First-principles data

crystal	space group	case	method	remark	result
gaseous SiH(NCO)	-	name: hydrido(isocyanato)silicon	binary-encounter-Bethe (BEB) theory on G0W0 levels//ωB97X-D3(BJ)	not checked against measurements	Maxwellian EII rate coefficient at kT_e = 2 eV 2.8e-16 m³/s; Maxwellian EII rate coefficient at kT_e = 3 eV 2e-15 m³/s; Maxwellian EII rate coefficient at kT_e = 5 eV 1.2e-14 m³/s; Maxwellian EII rate coefficient at kT_e = 10 eV 6e-14 m³/s
polar orthorhombic HfO2	Pca2_1	Zr_Hf–Ti_Hf pair, charge -1, spin 1/2, about C1 symmetry, nucleus: O with 3 Hf at 2.09 to 2.20 Å and 1 Ti at 2.18 Å, 2.18 Å from the atom with the most spin	r²SCAN on HSE06 geometries	the electron may be partly the host's own	electric quadrupole interaction constant eQV_zz/h of O-17 -1.55 MHz; spin-up minus spin-down electron count in the atom's Voronoi cell 0.014 electrons
ordered Hf0.5Zr0.5O2	Pc	Ta_Hf–C_O pair, +3 charge state, polar o-phase, Hf and Zr ordered on alternate (001) planes, O site with O–Hf = 2.04–2.13 Å (×2) and O–Zr = 2.17 Å (×1)	r²SCAN	-	Bader charge on a single Zr atom at 3.7 Å from the defect centre 2.69 e
diamond-cubic Ge	Fd-3m	V_Ge–Bi_Ge pair, at the measured lattice, charge 0, spin 1/2, about Cs symmetry, nucleus: Ge with 3 Ge at 2.44 to 2.45 Å and 1 Bi at 2.76 Å, 4.58 Å from the atom with the most spin, mean of 2 alike	PBEsol on HSE06 geometries	probably depends on the cell's size; sensitive to the k-mesh; the isotropic part lacks core polarization	⁷³Ge Fermi contact hyperfine interaction -4.76 MHz; anisotropic ⁷³Ge hyperfine coupling constant b (A∥ = a + 2b) -1.45 MHz
luzonite Ga0.75Al0.25As	P-43m	Cu_i defect, ordered alloy, elemental reference states for all atomic chemical potentials	HSE06	a lower state may be missing; not checked against measurements	formation energy with the Fermi level at midgap 1.32 eV; ground-state defect charge for E_F − E_V = E_g/2 1 e; ΔE_f(q = +1) with the Fermi energy at the VBM 0.49 eV
OH-terminated amorphous SiO2 (4.1 OH nm⁻²)	-	reaction O-H* + O-Al(OMe)2* → (O)2Al(OMe)* + MeOH (later ligand exchange; following O-H* + Al(OMe)3 → O-Al(OMe)2* + MeOH; the grafted Al is bonded to one O and one OH of the surface), lateral cell size 1.45 nm²	HSE06-D3(BJ)//r²SCAN+rVV10	not checked against measurements; one patch of a glass that a learned potential made	reaction energy to the separated products 1.59 eV; ΔE (reaction, separated products, best site found) 1.36 eV; surface reaction energy before desorption of the gaseous product -0.12 eV; desorption energy of the gas-phase product 1.70 eV
the gas-phase ligand exchange SnH2(CH3)2 + BH3 → SnH3(CH3) + BH2CH3	-	-	PW6B95-D3(BJ)//ωB97X-D3(BJ)	not checked against measurements	H(TS) − H(separated reactants) at 298 K on the singlet (S = 0) surface 20.4 kJ/mol
Ti at the Σ3(112)[1-10] symmetric tilt GB in fcc Ir	-	solute coverage of 1.38 nm⁻²	PBEsol	the same calculation in r2SCAN missed its lab check; the solute's site lies off the boundary plane	impurity segregation energy at its preferred segregation site, relative to its preferred site in bulk iridium (negative if bound) 0.09 eV
amorphous In-Ga mixed oxide with a molar In-to-Ga ratio of 1:5	-	In atom (neighbours O at 2.13, 2.13, 2.13, 2.14, 2.25 and 2.35 Å; nearest metal Ga at 3.15 Å; 4.86 Å from the defect) at an O vacancy holding one H (charge 0; as H on metal; the missing O was bonded to 1 In and 2 Ga; nearest metals Ga at 1.7 Å, In at 1.9 Å, Ga at 2.3 Å, Ga at 3.3 Å and In at 3.4 Å)	LAK on r²SCAN geometries	not checked against measurements; a learned potential made the glass; the isotropic part lacks core polarization; this form is never the stable one in HSE06	A_iso(¹¹⁵In) 90.0 MHz; principal hyperfine parameter A_ii of ¹¹⁵In (smallest in magnitude) 87.0 MHz; principal ¹¹⁵In hyperfine coupling constant of intermediate magnitude 88.0 MHz; principal ¹¹⁵In hyperfine coupling constant of greatest magnitude 96.0 MHz
amorphous In2O3	-	O atom (bonded to 4 In; 3.64 Å from the defect) at an O vacancy (charge 0; the missing O was bonded to 4 In; nearest metals In at 1.9 Å, In at 2.1 Å, In at 2.3 Å, In at 2.8 Å and In at 3.9 Å)	LAK on r²SCAN geometries	such values missed their lab check; a learned potential made the glass; the structure isn't a minimum in HSE06; it may ionize in a larger cell	¹⁷O quadrupolar coupling constant C_Q 1.97 MHz
gas-phase ligand-exchange reaction WH3Br2 + AlH3 → WH4Br + AlH2Br	-	-	collision-limit rate theory on r²SCAN-D4//ωB97X-D3(BJ)	not checked against measurements; no saddle was found, and the real rate may be far lower; the pair may be trapped as a complex; strong spin-orbit coupling is left out	upper-bound log₁₀[k_∞(100 °C)/(cm³ molec⁻¹ s⁻¹)] -9.4; upper-bound log₁₀[k_∞(200 °C)/(cm³ molec⁻¹ s⁻¹)] -9.3; upper-bound log₁₀[k_∞(300 °C)/(cm³ molec⁻¹ s⁻¹)] -9.3; upper-bound log₁₀[k_∞(400 °C)/(cm³ molec⁻¹ s⁻¹)] -9.3
(0001)-oriented AlN with three-quarters of a monolayer of fluorine atoms, referenced to the topmost aluminum layer	-	surface F atom (bonded to Al, and to Si of the adsorbate; 0.1 Å below the adsorbate-free surface's top heavy atom) beside intact adsorbed SiCl4, surface coverage 1.00 nm⁻²	PBEsol ΔSCF on r²SCAN+rVV10 geometries	its lab check passed, but had no case like this; the slab has an unscreened polarization field; the slab's own field lowers the top's lines by roughly 0.55 eV against the substrate's; at best metastable, as a reacted form is lower; a bond of the surface opens	F 1s core ionization energy (relative to the vacuum level of the surface with no adsorbate, calibrated using one experimental peak) 694.49 eV
diffusion of B along the (11-24)[1-100] symmetric tilt GB in hcp Ru	-	-	PBEsol	the same calculation in r2SCAN missed its lab check	barrier to interstitial diffusion of B along [1-100] 2.75 eV; barrier to interstitial diffusion of B along [22-4-3] 2.21 eV
AlCl2–Cl bond-breaking step AlCl3* → AlCl2* + Cl* on Al-terminated Al3Ta(110) with 8.6 CH3O nm⁻² preadsorbed	-	lateral cell area: 1.4 nm²	rev-vdW-DF2	this method missed its lab check on clean surfaces' barriers; the surface itself rearranges; the layer rearranges into a lower form than its reference; it may split as it lands; the saddle has no imaginary mode on a rigid slab; counts from the reactant's rearranged layer; the top may be too high, as its layer is in a higher form than the reactant's	intrinsic activation energy of the surface step, from the adsorbed reactant 1.51 eV
bilayer of BiTeBr (Te-Bi-Br from the bottom) on BiTeBr (Br-Bi-Te from the bottom) in AcB CaB stacking	-	bottom-up stacking notation, uppercase anions	HSE06-D3(BJ) on r²SCAN+rVV10 geometries	not checked against measurements	potential step ΔV (upper minus lower vacuum) -33.2 mV
perovskite-type SrTiO3 in which magnesium replaces 1 of the titanium atoms and lanthanum replaces 2 of the strontium atoms in 8 formula units	-	most favorable arrangement found, cell and ions relaxed, space group P1, referred to pseudo-cubic axes a ≤ b ≤ c	LDA	the same calculation in r2SCAN+rVV10 missed its lab check; functionals disagree on how polar it is; the cell is polar, so this may be a frozen ferroelectric's response; omits the quantum motion that keeps real SrTiO3 non-polar	soft-mode fraction of the ionic dielectric tensor component ε_ion,bb 0.13
regular C-C bond with added H and OH near the interface of SiO2 on the polar faces of 4H-SiC (model 4)	-	at a depth of 1.1 Å in 4H-SiC, measured from interface 1 between its Si face (0001) and SiO2	r²SCAN	one site in one model; a lower structure may be missing; the passivant doesn't stay bonded at the defect; the defect moves or rebonds away from this site; its depth differs with its charge; the same calculation in HSE06 missed its lab check	thermodynamic charge-state transition energy (0/-1) measured from the valence band top of 4H-SiC 1.51 eV; thermodynamic charge-state transition energy (-1/-2) measured from the valence band top of 4H-SiC 2.31 eV
V_O + 2 H near the a-SiO2/a-InGaZnO4 interface	-	within non-crystalline SiO2, 5.6 Å from interface no. 2	HSE06	one site in one model; a metastable level; this method missed its lab check	thermodynamic transition level ε(+2/0) relative to the valence band maximum of amorphous InGaZnO4 1.71 eV
planar-constrained hexagonal h-ZnO doped with Y on 4.17% of cation sites and charge-balanced by 2.08% cation vacancies	-	σ = 0, single SQS configuration, Zn45Y2O48	r²SCAN	not checked against measurements	unit-cell edge length a 3.439 Å; cell length c 4.453 Å
C	Fd-3m	C_i–B_C pair, charge 0, C1 but nearly Cs symmetry, local vibrational mode: the 2nd highest of 2, mainly a stretch of C-C	RPBE at r²SCAN's lattice	-	ν_harm 1512 cm^-1
an O vacancy with added 2 F near the interface of amorphous ZrO2 on amorphous SiO2	-	1.2 Å into the amorphous ZrO2 from interface 1	HSE06	one site in one model	total spin magnetization in charge state 0 0.00 Bohr magnetons
Cu substituting for Al at the Σ5 (210)[001] symmetric tilt grain boundary in CsCl-type RuAl	-	substituting for Al 1.0 Å from the boundary plane, one solute atom per 1.19 nm²	r²SCAN	not checked against measurements	segregation energy relative to a substitutional site in bulk RuAl (negative = favorable segregation) -0.51 eV
interstitially incorporated Ag in amorphous Si2N2O	-	E_F = E_CBM − E_g/2	r²SCAN+rVV10 on r²SCAN geometries	not checked against measurements; a learned potential made the glass; the guest binds to a flaw of the glass in some cells	charge state with the lowest formation energy 1 e
V_O–H pair near the monoclinic HfO2(001)/amorphous SiO2 heterointerface	-	d = 2.5 Å from interface 1 into m-HfO2	TASK	one site in one model; a metastable level in HSE06; a nearby site is lower; a lower state of another sort isn't counted; the same calculation in HSE06 missed its lab check	E(+1/0) − E_v, m-HfO2 4.41 eV
3C-SiC	F-43m	V_Si–Te_Si pair, in the lowest-energy configuration along its migration path	HSE06	a rival form or path lies close; not checked against measurements	Ω_rel for q = +1 with E_F at the valence-band maximum -2.1 Å3; relaxation volume for q = +1, E_F at the CBM -2.5 Å3
Ni3Si	Pm-3m	tantalum diffusion via vacancies, substitutional on the Ni site, paired with V_Ni	r²SCAN	not checked against measurements; an upper bound; activation energies built on it missed their lab check	barrier to long-range 3D migration 1.10 eV; energy of the highest solute–vacancy exchange transition state above the lowest-energy solute–vacancy pair 0.49 eV
wurtzite GaN	-	V_Ga–Mn_Ga pair, charge -3, spin 2, about Cs symmetry, nucleus: Mn with 4 N at 1.83 to 2.07 Å, part of the defect and with the most spin	HSE06	not checked against measurements; may be spin-contaminated	C_Q(⁵⁵Mn) -30.3 MHz; EFG asymmetry (V_xx − V_yy)/V_zz 0.19
amorphous In-Ga oxide (In:Ga = 1:1)	-	In atom (bonded to 6 O; 2.73 Å from the defect) at an O vacancy holding one H (charge -1; as H on metal; the missing O was bonded to 3 In and 1 Ga; nearest metals Ga at 1.7 Å, In at 2.0 Å, In at 2.4 Å, In at 2.7 Å and In at 2.9 Å)	HSE06 on r²SCAN geometries	such values missed their lab check, which had only other elements; a learned potential made the glass; the structure isn't a minimum in HSE06; it may ionize in a larger cell; metals trap two of the electrons, and in HSE06 such forms are almost never as stable as charge +1	¹¹⁵In quadrupole coupling C_Q (eQV_zz/h) -206 MHz
gas-phase dissociation Te(NH2)(NHtBu)⁺ → Te(NH2) + NHtBu⁺ (rearranged)	-	-	ωB97M-V//ωB97X-D3(BJ)	not checked against measurements; the ion is at best metastable	D(0 K) -0.22 eV
aqueous Si–H oxidation of SiF3-H with H2SO5 as the oxidant	-	microsolvated by 3 additional waters, 1 M etchant with its components preassociated, oxidation via a stepwise route	ωB97M-V/SMD//B3LYP-D4	this method missed its lab check	complexation free energy at 25 °C (reactant complex minus separated reactants) 28.8 kJ/mol; Gibbs energy of activation for TS1 measured from the separated reactants (Si-O formation and H transfer, 25 °C) 55.2 kJ/mol; ΔG(INT) vs. separated reactants (adduct, 25 °C) 47.0 kJ/mol; ΔG‡ of TS2 for H transfer with O–H formation, Si–H cleavage and O–O cleavage at 25 °C, measured from the separated reactants 103.5 kJ/mol; G_rel of the product complex (25 °C, reference: infinitely separated reactants) -430.9 kJ/mol
hydroxylated α-Al2O3(0001), with 15.3 bridging OH per nm²	-	band of the antisymmetric Si-O stretch of O bonded to C and Si (one mode per cell) at the reacting site after the step O-H* + SiPh(OMe)3 → O-SiPh(OMe)2* + MeOH, 1.4 nm² cell	PBEsol	such values missed their lab check in r2SCAN+rVV10; the product may have lower forms	ν̃_harm 762 cm^-1
gaseous Se(SiMe3)Cl	-	name: chloro(trimethylsilyl)selenium	binary-encounter-Bethe (BEB) theory on Hartree-Fock orbitals with an ωB97M-V threshold	this method missed its lab check	peak electron-impact TICS 18.9 Å²